Task: estimate the HISS result for nitrogen on the oxygen site near the interface of a-SiO2 on a-InGaZnO4 (2-coordinated site (all Si) in amorphous SiO2, 5.5 Å away from interface 1) (remark: one site in one model; a metastable level in HSE06; the same calculation in HSE06 missed its lab check).
Answer: trap energy E_T − E_V for the +1/0 transition, with respect to the a-InGaZnO4 valence band 1.29 eV